compound & case & method & remark & result \\
\hline
mono-H-terminated Si(100)-(2×1) (one H bonded to each dimer atom) & etch step (*Ge)2(*SiH)SiH + H(g) → (*Ge)2SiH2 + *SiH• (H• breaking the Si-Si dimer bond; Ge in place of two of the site's Si neighbours), 1.18 nm^2 surface supercell & rev-vdW-DF2//r2SCAN+rVV10 & not checked against measurements & reaction energy with the separated reactants as the zero of energy -1.36 eV \\
the reaction RuO(dmpd)* → Ru(dmpd)* + O* on Ru(10-11) & dmpd: 2,4-dimethylpentadienyl & optB88-vdW//rev-vdW-DF2 & this method puts whole depositions too far uphill & reaction energy with each species adsorbed separately -0.45 eV \\
the reaction CHC* → C2* + H* on Al-terminated RuAl(100) & - & optB88-vdW//rev-vdW-DF2 & not checked against measurements & reaction energy with each species adsorbed separately 0.20 eV \\
copper–ligand bond scission Cu(CH$_3$CH(CH$_2$)CH$_3$)* → Cu* + CH$_3$CH(CH$_2$)CH$_3$* on Al-terminated θ-CuAl$_2$(001) & - & RPBE//rev-vdW-DF2 & this method puts whole depositions too far uphill; the surface itself rearranges & reaction energy with each species adsorbed separately 0.01 eV \\